Computed values

1. La2PtAl3 (space group R-3m): r²SCAN Im ε_inter at ħω = 0.5 eV 52, Im ε_inter at ħω = 0.75 eV 57, Im ε_inter at ħω = 1 eV 52, Im ε_inter at ħω = 1.25 eV 41, Im ε_inter at ħω = 1.5 eV 30, Im ε_inter at ħω = 2 eV 22
2. NiCuGa4 (space group I4/mcm): r²SCAN nickel 3d occupation number per atom 8.9, Ni 3d-band center vs. EF (occupied states) -2.29 eV, copper 3d occupation number per atom 9.7, Cu 3d-band center vs. EF (occupied states) -3.61 eV, gallium 4s occupation number per atom 1.2, Ga 4s-band center vs. EF (occupied states) -6.20 eV
3. MgZnO2 (space group Pmc21): HSE06 theoretical energy band gap 3.86 eV; vs experiment: Mg0.5Zn0.5O (alloy): band gap 4.5 eV (film, metastable solid solution)
4. BaPt3Ga5 (space group Cmcm): r²SCAN E_f -0.73 eV atom⁻¹